Calculated properties

When the perfect 0° (screw) dislocation in Si (Fd-3m) (Burgers vector 1/2⟨110⟩, line along ⟨110⟩, core structure: shuffle set, in the middle of a six-membered ring, dipole array with cores 19 Å apart) is calculated with r²SCAN (remark: not checked against measurements), the most acute bond angle at the dislocation core is 92 deg, the largest bond angle in the core is 128 deg, the (ΔV/V_bulk)_min of the atomic Voronoi cells at the core is -2.2 % and the most positive relative deviation of a core atom's Voronoi cell volume from its bulk value is 0.9 %.